Simulation summary

formula; system; functional; nearest nonbonded approach of adsorbate Ga to surface C [Å]
GaMe3 adsorbed on a free sheet of graphene; 0.77 intact molecules per nm²; r2SCAN+rVV10; 3.21